Computed values

compound & space group & method & enthalpy of formation [eV per atom] & measured \\
\hline
tetragonal barium tungsten oxide (BaWO$_{4}$) & I$\bar{4}$2m, tetragonal & DFT-PBE & -2.6 & BaWO4 (I41/a): formation enthalpy = -402 kcal/mol (298 K) \\